Simulation summary

r²SCAN on HSE06 geometries run on ordered Hf0.5Zr0.5O2 [Pc], H–H defect pair (H_i–H_i), polar orthorhombic phase, Hf and Zr in alternate (001) planes, charge -1, spin 1/2, about C1 symmetry, nucleus: Zr with 7 O at 2.06 to 2.33 Å and 1 H at 2.22 Å, 3.71 Å from the atom with the most spin (remark: hardly checked against measurements for such a metal; this charge is never the stable one; much of the isotropic part may be the PAW potential's error; the isotropic part is numerically unsure by about 3 MHz; the orbital term is left out, and may be large; the isotropic part lacks core polarization; in a test radical the isotropic part was over 25% off the all-electron value) finished: isotropic ⁹¹Zr HFCC = 11.5 MHz
PBEsol on HSE06 geometries run on monoclinic ZrO2 [P21/c], interstitial Zr, charge +1, spin 1/2, about C1 symmetry, nucleus: Zr with 7 O at 2.13 to 2.29 Å and 1 Zr at 2.76 Å, 2.76 Å from the atom with the most spin (remark: hardly checked against measurements for such a metal; much of the isotropic part may be the PAW potential's error; the isotropic part is numerically unsure by about 3 MHz; the orbital term is left out, and may be large; the isotropic part lacks core polarization) finished: isotropic ⁹¹Zr HFCC = -10.8 MHz